Simulation summary

1. Rb2AsH (space group Cmcm): r2SCAN+rVV10 shifted to the HSE06 gap computed absorption threshold measured from the band-gap energy 0.32 eV, direct-transition absorption onset at α = 10 × 10⁴ cm⁻¹ 2.61 eV, α<sub>direct</sub> at λ = 589 nm 4.4 per μm, ideal PCE at 0.5 μm absorber thickness (direct transitions only) 19.0 %
2. monoclinic Tl<sub>2</sub>CeBr<sub>2</sub>Cl<sub>4</sub> (space group C2/m, no. 12): r2SCAN+rVV10 shifted to the HSE06 gap computed absorption threshold measured from the band-gap energy 0.25 eV, direct-transition absorption onset at α = 10 × 10⁴ cm⁻¹ 3.08 eV, α<sub>direct</sub> at λ = 589 nm 0.00 per μm, ideal PCE at 0.5 μm absorber thickness (direct transitions only) 7.4 %
3. Rb2Li2HfS4 (space group C2/m): r2SCAN shifted to the HSE06 gap computed absorption threshold measured from the band-gap energy 0.08 eV, direct-transition absorption onset at α = 10 × 10⁴ cm⁻¹ 3.86 eV, α<sub>direct</sub> at λ = 589 nm 0.00 per μm, ideal PCE at 0.5 μm absorber thickness (direct transitions only) 11.2 %
4. monoclinic Ba<sub>4</sub>Si<sub>3</sub>Br<sub>2</sub> (space group P2<sub>1</sub>/c, no. 14): r2SCAN+rVV10 shifted to the HSE06 gap computed absorption threshold measured from the band-gap energy 0.04 eV, direct-transition absorption onset at α = 10 × 10⁴ cm⁻¹ 1.07 eV, α<sub>direct</sub> at λ = 589 nm 24 per μm, ideal PCE at 0.5 μm absorber thickness (direct transitions only) 22.5 %
5. Cs3CeAc2Te6 (space group C2/m): r2SCAN+rVV10 shifted to the HSE06 gap computed absorption threshold measured from the band-gap energy 1.30 eV, direct-transition absorption onset at α = 10 × 10⁴ cm⁻¹ 4.10 eV, α<sub>direct</sub> at λ = 589 nm 0.00 per μm, ideal PCE at 0.5 μm absorber thickness (direct transitions only) 1.2 %
6. β-BiI: r2SCAN+rVV10 shifted to the HSE06 gap computed absorption threshold measured from the band-gap energy 0.05 eV, direct-transition absorption onset at α = 10 × 10⁴ cm⁻¹ 2.06 eV, α<sub>direct</sub> at λ = 589 nm 11 per μm, ideal PCE at 0.5 μm absorber thickness (direct transitions only) 29.0 %
7. orthorhombic Cs<sub>2</sub>Li<sub>2</sub>HfTe<sub>4</sub> (space group C222, no. 21): r2SCAN+rVV10 shifted to the HSE06 gap computed absorption threshold measured from the band-gap energy 0.59 eV, direct-transition absorption onset at α = 10 × 10⁴ cm⁻¹ 3.25 eV, α<sub>direct</sub> at λ = 589 nm 0.00 per μm, ideal PCE at 0.5 μm absorber thickness (direct transitions only) 4.5 %
8. BiMnPa2O8 (space group I-4): r2SCAN shifted to the HSE06 gap computed absorption threshold measured from the band-gap energy 0.07 eV, direct-transition absorption onset at α = 10 × 10⁴ cm⁻¹ 3.91 eV, α<sub>direct</sub> at λ = 589 nm 1.4 per μm, ideal PCE at 0.5 μm absorber thickness (direct transitions only) 20.0 %